LuYMg8Rb2Sb8 (space group C2/m) was studied in GGA-PBE (remark: doubtful: it includes the strain energy of another functional's geometry), where its mixing energy relative to RbMg4LuSb4 and RbMg4YSb4 in the P2/m structure equals 0.166 meV atom⁻¹.